* Cu1 Li1 S4 Si1 Sr1 in Pc: r2SCAN (remark: without LO-TO splitting) highest-frequency Γ mode without LO–TO splitting 540 1/cm
* Al1 Cr1 O8 V2 in P-1: r²SCAN+U (remark: without LO-TO splitting) highest-frequency Γ mode without LO–TO splitting 959 1/cm
* ScNb3O6 in R-3c: HSE06 (remark: without LO-TO splitting) highest-frequency Γ mode without LO–TO splitting 731 1/cm
* O9 Rb4 Re2 in C2/c: r²SCAN0 (remark: without LO-TO splitting) highest-frequency Γ mode without LO–TO splitting 982 1/cm